| compound | symmetry | system | method | result |
|---|---|---|---|---|
| BSe | R-3m | sheet, 4 layers | r2SCAN+D3(BJ) | mean NN distance 1.885 Å; distance between the outermost atomic planes 24.72 Å; mean interlayer d-spacing 7.067 Å |
| LaAlGe2 | Cmcm | (001) surface, 7.1 Å film | r2SCAN | mean NN distance 2.677 Å; z<sub>max</sub> − z<sub>min</sub> of the slab's atomic positions 4.910 Å; shortest interatomic distance 2.480 Å |
| YScAu2Ga2 | P-3m1 | (11-20) surface, 6.6 Å film | r2SCAN | mean NN distance 2.712 Å; z<sub>max</sub> − z<sub>min</sub> of the slab's atomic positions 4.899 Å; shortest interatomic distance 2.569 Å |
| CaCu2O3 | Pmmn | (100) surface, 6.1 Å film | r2SCAN | mean NN distance 1.913 Å; z<sub>max</sub> − z<sub>min</sub> of the slab's atomic positions 4.357 Å; shortest interatomic distance 1.803 Å |
| Pt<sub>2</sub>CoRh(11-20) surface | R-3m | 4.0 Å film | PBEsol | mean NN distance 2.504 Å; z<sub>max</sub> − z<sub>min</sub> of the slab's atomic positions 2.610 Å; shortest interatomic distance 2.267 Å |
| ordered In<sub>0.5</sub>Ga<sub>0.5</sub>S(100) surface | C2/c | 11.7 Å film | r2SCAN | mean NN distance 2.431 Å; z<sub>max</sub> − z<sub>min</sub> of the slab's atomic positions 9.866 Å; shortest interatomic distance 2.281 Å |
| ZrVCN(11-20) surface | R-3m | 4.6 Å film | r2SCAN | mean NN distance 2.046 Å; z<sub>max</sub> − z<sub>min</sub> of the slab's atomic positions 3.123 Å; shortest interatomic distance 1.930 Å |
| Ni3Sn4 | R-3m | (0001) surface, 8.7 Å film | r2SCAN | mean NN distance 2.540 Å; z<sub>max</sub> − z<sub>min</sub> of the slab's atomic positions 6.773 Å; shortest interatomic distance 2.456 Å |